Calculated properties

We ran optPBE-vdW on ZrOsCoGa in F-43m and found that its mean density of states in a window of roughly ±0.2 eV centred on E_F is 0.284 states/eV per atom, its Fermi-surface average of v_F is 2.388 10⁵ m/s, its polycrystalline shear modulus in the Voigt-Reuss-Hill approximation is 76.41 GPa, its isotropic Young's modulus in the Voigt–Reuss–Hill (VRH) scheme is 201.8 GPa, its elastic stiffness coefficient c11 is 276.8 GPa and its elastic stiffness coefficient c12 is 142.6 GPa.